{"formula": "Y2SnSe", "sg": "#141", "xc": "r²SCAN+rVV10", "elastic constant (C11) [GPa]": 167, "elastic constant (C12) [GPa]": 19.1, "elastic constant (C13) [GPa]": 18.4, "elastic constant (C33) [GPa]": 162, "elastic constant (C44) [GPa]": 26.9, "elastic constant (C66) [GPa]": 31.2}
{"formula": "skutterudite SrOs4Sb12", "xc": "r2SCAN", "shear modulus [GPa]": 52.3, "Young's modulus [GPa]": 135, "Poisson ratio": 0.29, "density [g/cm³]": 9.28, "hydrostatic bulk modulus [GPa]": 107, "universal anisotropy index": 0.40}